Formula  Case  Theory  Remark  Result
amorphous SiO2 with 4.1 OH/nm²  reaction [C6H4N3]* + MoCl5 → Cl* + [C6H4N3]MoCl4 at a full inhibitor layer of benzotriazole (bound by benzotriazole + OH* → C6H4N3* + H2O; 2.1 per nm²), less one molecule per cell,, 1.45 nm² supercell, gas pressure 10 Pa  transition-state theory on r2SCAN+rVV10  not checked against measurements; from a constrained structure, not a true saddle; one patch of a glass that a learned potential made; the reference layer relaxed to a lower form; the slab has a lower form; with estimated vibrations  log10 of the prefactor of the reaction from the adsorbed state in s⁻¹ at 400 °C 13.2; log10 of the first-order rate constant for reaction of the adsorbed species, in s⁻¹, at 400 °C -1.5
amorphous Si3N4 film surface with NH2 and NH site densities of 4.3 and 4.3 nm⁻², respectively  reaction N-H* + SiH(NMe2)3 → N-Si(NMe2)3* + H2 (SiH(NMe2)3 = tris(dimethylamino)silane), 1.16 nm² supercell, gas pressure 10 Pa  transition-state theory on r2SCAN+rVV10  this method missed its lab check on sticking probabilities; its edge-sharing tetrahedra may be unusually reactive; one patch of a glass that a learned potential made; the adsorbed and transition states count from slightly different forms of the surface; the slab has a lower form; with estimated vibrations  log10 of the prefactor of the reaction from the adsorbed state in s⁻¹ at 250 °C 11.5; log10 of the first-order rate constant for reaction of the adsorbed species, in s⁻¹, at 250 °C -4.8
bare (0001) face of ruthenium  reaction [C2H5O]* + HfI4 → I* + [C2H5O]HfI3 at a full inhibitor layer of ethanol (bound by EtOH → C2H5O* + ½ H2; 5.7 per nm²), less one molecule per cell,, 1.57 nm² supercell, gas pressure 10 Pa  transition-state theory on r2SCAN+rVV10  not checked against measurements; a lower path may exist; from a constrained structure, not a true saddle; the top may be a constrained point on the way into the layer; with estimated vibrations  log10 of the prefactor of the reaction from the adsorbed state in s⁻¹ at 250 °C 12.1; log10 of the first-order rate constant for reaction of the adsorbed species, in s⁻¹, at 250 °C 8.6
bare W(110)  reaction HfCl4 → HfCl3* + Cl* at a full inhibitor layer of iodoethane (bound by EtI → C2H4* + I* + ½ H2; 2.7 per nm²), less one molecule per cell,, 1.48 nm² cell, gas at 10 Pa  transition-state theory on r2SCAN+rVV10  not checked against measurements; a lower path may exist; from a constrained structure, not a true saddle; the inhibitors move aside, over an unknown barrier; the reference layer relaxed to a lower form; the top may be a constrained point on the way into the layer; with estimated vibrations  log10 of the prefactor of the reaction from the adsorbed state in s⁻¹ at 250 °C 13.5; log10 of the first-order rate constant for reaction of the adsorbed species, in s⁻¹, at 250 °C 0.3